Computed values

| Crystal | Case | Functional | Remark | Result |
|---|---|---|---|---|
| amorphous Si3N4 with 4.3 NH2 and 4.3 NH per nm² | reaction [C5H7O2]* + Ru(tmm)(CO)3 → [C5H7O2]Ru(tmm)(CO)2* + CO (Ru(tmm)(CO)3 = tricarbonyl(trimethylenemethane)ruthenium) at a full inhibitor layer of acetylacetone (enol) (bound by Hacac + NH2* → C5H7O2* + NH3; 3.4 per nm²), less one molecule per cell,, 1.16 nm² cell, gas at 10 Pa | transition-state theory on optB88-vdW//r²SCAN+rVV10 | not checked against measurements; its edge-sharing tetrahedra may be unusually reactive; one patch of a glass that a learned potential made; the slab has a lower form; with estimated vibrations | log10 k in s⁻¹ for the product desorption step at 250 °C 12.7 |
| chlorinated monoclinic HfO2(-111), with 2.3 terminal Cl and 6.9 bridging Cl per nm² | reaction Cl* + SiMe3(NMe2) → NMe2* + SiMe3Cl (SiMe3(NMe2) = (dimethylamino)trimethylsilane), 1.31 nm² cell, gas at 10 Pa | transition-state theory on optB88-vdW//r²SCAN+rVV10 | not checked against measurements; includes the strain of a crowded layer | log10 k in s⁻¹ for the product desorption step at 250 °C 11.9 |
| methylated amorphous SiO2 (a model of SiOCH), with 2.8 Si-CH3 and 1.4 OH per nm² | reaction Ru(tmm)(CO)3 → Ru(tmm)(CO)2* + CO (Ru(tmm)(CO)3 = tricarbonyl(trimethylenemethane)ruthenium) at a full inhibitor layer of methanesulfonic acid (bound by MeSO3H + OH* → CH3SO3* + H2O; 0.7 per nm²), 1.45 nm² cell, gas at 10 Pa | transition-state theory on r²SCAN+rVV10 | not checked against measurements; one patch of a glass that a learned potential made; the slab may have a lower form; with estimated vibrations | log10 k in s⁻¹ for the product desorption step at 250 °C 12.2; log10 of the reaction probability at 250 °C -18.3 |
| a-Al2O3 with a surface OH coverage of 7.2 per nm² | reaction O-H* + PH3 → O-PH2* + H2, 10 Pa gas pressure, 1.11 nm² cell | transition-state theory on optB88-vdW//r²SCAN+rVV10 | not checked against measurements; one patch of a glass that a learned potential made; other bonds change too; the slab has a lower form | log10 k in s⁻¹ for the product desorption step at 250 °C 12.6 |